DFT results

When Si5C3 [Pm] (at 6 GPa) is calculated with vdW-DF2, the computed band gap Eg is 0.00 eV.
We ran HSE06@PBE on InAlO₃ [C2/m] and found that its computed band gap Eg is 3.81 eV.
We ran r2SCAN on Sn₂Cd₂SeTe₃ [Pmm2] and found that its computed band gap Eg is 0.00 eV.
When SrCaFe₂O₆ [P4/mmm] ((100) in-plane biaxial strain of -1.5%) is calculated with PBE, the computed band gap Eg is 0.00 eV.
We ran PBEsol on VMn [Pm3̄m] (-3% (001) biaxial strain, out-of-plane dimension fixed) and found that its computed band gap Eg is 0.00 eV.
We ran PBE+D3 on γ-TeO2 [P212121] (-1.5% biaxial strain in the (001) plane) and found that its computed band gap Eg is 2.87 eV. When unstrained TeO2 (α, P41212) is measured, the optical gap is 3.75 eV.
We ran PBE+U on MgZnO₂ [P3m1] (shear strain of +4.5% between the [11̄00] and [112̄0] directions) and found that its computed band gap Eg is 2.18 eV. Experiment gives Mg0.5Zn0.5O (alloy) a band gap of 4.5 eV (film).
When Ca₂BrI₃ [P3m1] is calculated with PBE+D3(BJ), the computed band gap Eg is 3.60 eV.